* Ge-I, vacancy next to interstitial fluorine, at the measured lattice, charge 0, spin 1/2, about Cs symmetry, nucleus: Ge with 3 Ge at 2.43 to 2.46 Å and 1 F at 2.80 Å, with the most spin: r2SCAN on HSE06 geometries (remark: sensitive to the k-mesh; the isotropic part lacks core polarization) ⁷³Ge Fermi contact hyperfine interaction -183 MHz, uniaxial part (A∥ − A$_{iso}$)/2 of the Ge-73 hyperfine tensor -22.9 MHz
* zincblende Si$_{0.5}$Ge$_{0.5}$, gold incorporated on the silicon sublattice, an ordered alloy, charge 0, spin 1/2, about Cs symmetry, nucleus: Ge with 3 Si at 2.35 to 2.43 Å and 1 Au at 2.47 Å, 3.9 Å from the atom with the most spin: DFT-HSE06 (remark: not the lowest state that a search found; the ground state is unsure; sensitive to the k-mesh; rough, as it's sensitive to the k-mesh; the isotropic part lacks core polarization) ⁷³Ge Fermi contact hyperfine interaction 25.1 MHz, uniaxial part (A∥ − A$_{iso}$)/2 of the Ge-73 hyperfine tensor 5.18 MHz
* α-quartz GeO$_{2}$, hafnium incorporated on the germanium sublattice next to phosphorus incorporated on the germanium sublattice, charge 0, spin 1/2, about C1 symmetry, nucleus: Ge with 4 O at 1.73 to 1.75 Å, 3.2 Å from the atom with the most spin: DD-PBE0 on HSE06 geometries (remark: this charge is never the stable one; the isotropic part lacks core polarization) ⁷³Ge Fermi contact hyperfine interaction -29.4 MHz, uniaxial part (A∥ − A$_{iso}$)/2 of the Ge-73 hyperfine tensor -1.14 MHz